DFT results

compound & symmetry & case & method & remark & result \\
\hline
Hf$_{2}$Al & No. 140 & (100) slab, film thickness 13.5 Å & DFT (PBEsol) & - & vacuum work function 3.5 eV \\
AsP3 & R3m & neutral As vacancy, 64-atom cell & optB86b-vdW & - & N(E) within ~0.4 eV of E$_{F}$ 0.201 states/eV per atom \\
YCo$_{2}$Ge$_{2}$ & No. 139 & (100) slab, film thickness 3.9 Å & hybrid DFT (HSE06) & doubtful: it includes the strain energy of another functional's geometry & surface energy γ 1.9 J/m^2 \\
Pt$_{5}$PbSi & No. 123 & As-for-Si substitution (As$_{Si}$), sublattice concentration 1/4 & SG4 & - & substitution energy E$_{sub}$ 1.8 eV \\
SrCoNiP$_{2}$ & No. 119 & (100) slab, film thickness 5.7 Å & hybrid DFT (HSE06) & - & magnetic moment 0.2 Bohr magnetons per atom \\
Cr4AlB6 & Cmmm & - & hybrid DFT (HSE06) & - & N(E) within ~0.4 eV of E$_{F}$ 0.222 states/eV per atom \\
Sc$_{2}$Rh$_{4}$Cu$_{2}$B & No. 139 & - & DFT (PBEsol) & - & N(E) within ~0.4 eV of E$_{F}$ 0.376 states/eV per atom \\
SrLaAg$_{2}$Ge$_{2}$ & No. 164 & (11$\bar{2}$0) slab, film thickness 6.8 Å & DFT (r2SCAN) & - & avg. NN distance r$_{NN}$ 2.771 Å; slab thickness between the outermost nuclei 4.699 Å; shortest interatomic contact 2.557 Å \\